formula; case; method; remark; formation-energy standard deviation over sites beside voids, charge 0, non-dissociated molecule [eV]
interstitial H2O (molecular or as 2 OH) in a-In-Ga-Zn-O with In:Ga:Zn = 1:1:4; Fermi level set to the conduction-band minimum, against water vapor; HSE06 (relaxed in HSE06); "a learned potential made the glass; not checked against measurements, and a related check on crystals missed; without dispersion"; 0.34